First-principles data

- Li2H6SO3 in Amm2: r2SCAN+D3(BJ) (remark: doubtful: the cell and its end members may not have kept one structure) formation energy referenced to the C2/m phases of LiH$_{3}$O$_{2}$ and LiH$_{3}$S$_{2}$ 13.93 meV/atom
- LiH3SO in C2/m: LDA (remark: doubtful: it includes the strain energy of another functional's geometry) formation energy referenced to the C2/m phases of LiH$_{3}$O$_{2}$ and LiH$_{3}$S$_{2}$ 73.49 meV/atom